Simulation summary

Within DFT-r2SCAN, ZrCo2Zn [P4/mmm] is found to have a plasma frequency of 1.43 eV, a rms Fermi velocity of 3.87 ×10⁵ m/s, a resistivity times mean free path of 96.8 ×10⁻¹⁶ Ω m², a lowest plasma frequency of 1.38 eV, a highest plasma frequency of 1.46 eV and a resistivity times mean free path along best axis of 96.5 ×10⁻¹⁶ Ω m². Nb6Mo3Rh [P21/m] was studied in DFT-r2SCAN, where its plasma frequency equals 4.34 eV, its rms Fermi velocity equals 4.42 ×10⁵ m/s, its resistivity times mean free path equals 12.5 ×10⁻¹⁶ Ω m², its lowest plasma frequency equals 4.15 eV, its highest plasma frequency equals 4.54 eV and its resistivity times mean free path along best axis equals 11.7 ×10⁻¹⁶ Ω m². Within r2SCAN+rVV10, LaIrSb2 [Cmmm] is found to have a plasma frequency of 2.44 eV, a rms Fermi velocity of 7.00 ×10⁵ m/s, a resistivity times mean free path of 62.8 ×10⁻¹⁶ Ω m², a lowest plasma frequency of 1.82 eV, a highest plasma frequency of 3.25 eV and a resistivity times mean free path along best axis of 37.2 ×10⁻¹⁶ Ω m². Within DFT-r2SCAN, Ca2AgZnN [P21/m] is found to have a plasma frequency of 3.37 eV, a rms Fermi velocity of 5.17 ×10⁵ m/s, a resistivity times mean free path of 25.5 ×10⁻¹⁶ Ω m², a lowest plasma frequency of 1.79 eV, a highest plasma frequency of 5.15 eV and a resistivity times mean free path along best axis of 12.5 ×10⁻¹⁶ Ω m².